Calculated properties

Crystal & Case & Method & Remark & Isotropic ¹⁴N hfcc [MHz] & ¹⁴N dipolar HFCC A$_{dip}$ (A∥ = A$_{iso}$ + 2A_dip) [MHz] & ¹⁴N quadrupole coupling constant e²qQ/h [MHz] & Spin-up minus spin-down electron count in the atom's Voronoi cell [electrons] \\
\hline
w-aluminum nitride & Ga$_{Al}$-Ge$_{Al}$ pair, charge 0, spin 1/2, about Cs symmetry, nucleus: N with 3 Al at 1.86 to 1.90 Å and 1 Ge at 1.97 Å, 1.97 Å from the atom with the most spin, mean of 2 alike & PBEsol on HSE06 geometries & this charge is never the stable one & 73.0 & 5.34 & 1.51 & 0.130 \\